Simulation summary

formula  space group  case  functional  result
Ti2Pt2GeSi  No. 31  +1% uniaxial strain along [010], other dimensions held  DFT (r2SCAN)  energy relative to the unstrained cell 1.119 meV/atom; uniaxial stress, positive in tension 2.616 GPa
CsBiF4  No. 166  +2.25% shear strain between [0001] and [1-100]  DFT (r2SCAN)  energy relative to the unstrained cell 0.645 meV/atom; shear stress 0.448 GPa
ordered Ge0.25Si0.75  No. 156  +0.8% uniaxial strain along [0001]  DFT (PBEsol)  energy relative to the unstrained cell 0.751 meV/atom; uniaxial stress, positive in tension 1.495 GPa
willemite-II Si3N4  I-43d  -1% uniaxial strain along [111]  PET-OMAD-S (machine-learned potential)  energy relative to the unstrained cell 1.416 meV/atom; uniaxial stress, positive in tension -4.767 GPa